Calculated properties

- otherwise clean GaAs(001)-c(4×4)α, reaction H* → H(g) (desorption of a radical) at a surface Ga atom, a neighbouring As bears nothing, the dimer is the middle one of its block, 1.28 nm² cell: r2SCAN+rVV10 length of the Ga-H bond before it breaks 1.55 Å